Computed values

According to ωB97X-D3(BJ), gaseous ClO2 (name: chlorine dioxide) has a zero point energy (ZPE) of 0.170 eV.
According to ωB97X-D3(BJ), gaseous TeMe(SMe)⁻ (doublet, anion of: (methanethiolato)(methyl)tellurium) has a zero point energy (ZPE) of 2.025 eV.
According to ωB97X-D3(BJ), gaseous Sn(allyl)2⁺ (doublet, rearranged, cation of: bis(allyl)tin) has a zero point energy (ZPE) of 3.772 eV.
At the ωB97X-D3(BJ) level, gaseous W(OMe)4 (name: tetramethoxotungsten) shows a zero point energy (ZPE) of 4.608 eV.
According to ωB97X-D3(BJ), gaseous Mo(acac)2⁻ (quartet, rearranged, anion of: bis(acetylacetonato)molybdenum) (remark: a ground state's spin is unsure) has a zero point energy (ZPE) of 6.103 eV.
At the ωB97X-D3(BJ) level, gaseous Zr(OMe)4(CO)⁻ (doublet, anion of: carbonyltetramethoxozirconium) shows a zero point energy (ZPE) of 4.651 eV.
At the ωB97X-D3(BJ) level, gaseous SnEtCl⁻ (doublet, anion of: chloro(ethyl)tin) shows a zero point energy (ZPE) of 1.763 eV.
According to ωB97X-D3(BJ), gaseous Ti(CF3)Cl3⁻ (doublet, anion of: trichloro(trifluoromethyl)titanium) has a zero point energy (ZPE) of 0.439 eV, a lowest vibrational frequency in the harmonic approximation of 35 cm^-1 and a highest harmonic vibrational frequency of 1171 cm^-1.
According to ωB97X-D3(BJ), gaseous Sb(CF3)Cl2 (name: dichloro(trifluoromethyl)antimony) has a zero point energy (ZPE) of 0.442 eV, a lowest vibrational frequency in the harmonic approximation of 34 cm^-1 and a highest harmonic vibrational frequency of 1203 cm^-1.
According to ωB97X-D3(BJ), gaseous CrOF3 (name: trifluorooxochromium) has a zero point energy (ZPE) of 0.286 eV, a lowest vibrational frequency in the harmonic approximation of 91 cm^-1 and a highest harmonic vibrational frequency of 1192 cm^-1.
At the ωB97X-D3(BJ) level, gaseous IrOBr2⁺ (singlet, cation of: dibromooxoiridium) shows a zero point energy (ZPE) of 0.137 eV.
According to ωB97X-D3(BJ), gaseous ZrCl3⁺ (singlet, cation of: zirconium trichloride) has a zero point energy (ZPE) of 0.109 eV.